DFT results

| Crystal | Case | Functional | Remark | Result |
|---|---|---|---|---|
| Si(001)-2×1 slab with Ge as its top layer and no other adsorbates | reaction SbH* → Sb* + H* (decomposition of an adsorbed fragment; the group's H moves to a surface Ge atom that is two bonds from its site) bridging the two atoms of one dimer (Ge and Ge), 2.36 nm² supercell | r²SCAN+rVV10 | the path was followed in a higher electronic state | change in the supercell dipole normal to the surface (positive outward), products adsorbed vs. before the step 0.01 e Å |
| am-Ga2O3 | O atom (bonded to 2 Ga; 3.75 Å from the defect) at an O vacancy (charge 0; the missing O was bonded to 3 Ga; nearest metals Ga at 1.4 Å, Ga at 1.7 Å, Ga at 2.3 Å, Ga at 3.3 Å and Ga at 3.4 Å) | LAK on r²SCAN geometries | such values missed their lab check; a learned potential made the glass; includes a lasting rearrangement of the glass | oxygen-17 quadrupolar coupling C_Q 5.52 MHz |
| non-crystalline In-Zn oxide of metal composition In:Zn = 2:1 | In atom (neighbours O at 2.01, 2.12, 2.34, 2.46 and 2.57 Å; H at 1.73 Å; nearest metal Zn at 3.09 Å; 1.73 Å from the defect) at interstitial H (charge -1; as H on metal; nearest metals In at 1.7 Å, Zn at 1.8 Å, In at 2.1 Å, In at 3.3 Å and In at 3.4 Å) | DFT (r2SCAN) | such values missed their lab check, which had only other elements; a learned potential made the glass; usually not the lowest form at this charge | ¹¹⁵In quadrupolar coupling constant C_Q -399 MHz; electric field gradient asymmetry parameter 0.84 |
| α-cristobalite SiO2(101) surface with 4.9 single silanol groups per nm² | O atom (in CH3AlClO3; bonded to H and O; accepting an H bond from O, donating an H bond to O) of the adsorbed product of the step O-AlMeCl* + O3 → O-AlCl(CH2-OOOH)* (earlier: AlMe2Cl monomer binds at O-H and loses Me as CH4), adsorbed at an areal density of 0.61/nm² | HSE06 ΔSCF on r²SCAN+rVV10 geometries | not checked against measurements; the product may have lower forms; less sure, as electrons probably drifted into a level that the hole pulls down | O 1s BE shift (reference: O attached to O in O3 vapor) -2.09 eV |